DFT results

- indium gallium nitride (InGaN2) (R3m, rhombohedral), (01-18) surface plane: r²SCAN surface energy 1.59 J/m²
- MgS5Cl4 (P1, triclinic): r2SCAN+rVV10 energy of formation -0.69 eV per atom
- intermetallic ThNiCu2 (R-3m, rhombohedral), (01-18) surface plane, spin-paired calculation: r²SCAN surface energy 1.44 J/m²
- Ga2Cu6Zr17ScSi28S3 (Amm2, orthorhombic): LDA net moment 0.00 μB per atom
- Mg6Sc4La6Ca3BaGe10H6 (P4mm, tetragonal): r²SCAN net moment 0.00 μB per atom
- Pd2CsGeAs (P2_1/m, monoclinic): r²SCAN theoretical band gap 0.00 eV
- NaSi2N3 (Imm2, orthorhombic): r2SCAN+rVV10 shear modulus 110 GPa, Young's modulus 278 GPa
- CsTb7Ni4Cu12Si14Sb2 (P4/mmm): r²SCAN (remark: 4f levels left out) theoretical band gap 0.00 eV
- ZrMo3O8 (P3m1), (0001) surface: r²SCAN (remark: perhaps lowered by a distortion) surface energy 1.61 J/m²
- Zr10Lu12GeSiO42 (P1, triclinic): r²SCAN density 6.72 g/cm³, energy above competing phases 95 meV/atom, cohesive energy 7.20 eV/atom
- BiNa2SbSe4 (Imma, orthorhombic): r2SCAN+rVV10 shear modulus 26 GPa, Young's modulus 66 GPa
- intermetallic NiCuIn3 (P3m1, trigonal), (11-20) surface plane, spin-paired calculation: r2SCAN+rVV10 work function 4.44 eV
- mercury selenide (HgSe) (P1, triclinic), spin-paired calculation: r2SCAN+rVV10 density 7.85 g/cm³, cohesive energy 1.92 eV/atom [measured: HgSe (F-43m): cohesive energy = 80 kcal/mol; HgSe (sphalerite, F-43m): density = 8.25 g/cm³]
- TlTa7O19 (P-6c2), (0001) surface, on: anion: r²SCAN adsorption energy of H on an anion -2.53 eV
- intermetallic W3Mo3Al2 (R32, rhombohedral), (02-21) surface plane: r²SCAN surface energy 3.32 J/m²
- copper nickel telluride (CuNi2Te2) (Pmm2, orthorhombic): r²SCAN energy of formation -0.07 eV per atom
- Mg15GdPSe15 (I4mm, tetragonal): r²SCAN density 4.32 g/cm³, energy above competing phases 176 meV/atom
- GaAsO4 (C222_1, orthorhombic): HSE theoretical least direct gap 5.44 eV
- niobium gallium aluminum germanide (NbGaAlGe) (I-4m2, tetragonal): r²SCAN bulk modulus 134 GPa
- InCdAsS (R3m, rhombohedral): G0W0@r2SCAN (with r2SCAN's spin-orbit coupling added) theoretical least direct gap by G0W0 with spin-orbit coupling 0.91 eV, theoretical excess of the least direct gap over the band gap by G0W0 with spin-orbit coupling 0.00 eV
- lithium platinum boride (Li2Pt2B) (P4/mbm, tetragonal): r²SCAN net moment 0.00 μB per atom
- intermetallic Nb3Fe3Al2 (R-3m, rhombohedral), element: Fe, temperature: 1200, vacancies: 2: PET-OMat, by classical dynamics (remark: an upper limit) log10 of Fe's tracer diffusion coefficient (or its upper limit) at 1200 K with 2% of its sites empty, in dynamics under a universal potential -8.27 cm²/s
- sodium tantalum selenide (NaTaSe2) (P-6m2, hexagonal): r2SCAN+rVV10 net moment 0.00 μB per atom
- Mo2PS2 (P6_3/mmc, hexagonal): r²SCAN energy of formation -0.83 eV per atom
- Fe7Co2 (P-3m1), (01-13) surface: r²SCAN work function 4.90 eV
- Li2Ag8Pb5Mg5S20 (I-4): r2SCAN+rVV10 volume 23.9 Å³ per atom
- TaSeBr (C2/m, monoclinic): vdW-DF-cx net moment 0.00 μB per atom
- HfMo2O8 (P4/nnc): r²SCAN theoretical band gap 3.50 eV
- W5ReSi (P4/nmm): r²SCAN bulk modulus 312 GPa
- Co2TeO6 (P-31m): r2SCAN+U+rVV10 theoretical least direct gap 2.97 eV
- Mg3Be4Te7 (P3m1), Li on Be's site: the study of a defect (r2SCAN, against HSE06's band edges) defect's formation energy in mid-gap, under the growth that favours it -1.65 eV
- calcium cadmium oxide (Ca3CdO4) (Pm-3m, cubic): G0W0@r2SCAN, before the exciton theoretical band gap by G0W0, before the exciton 3.00 eV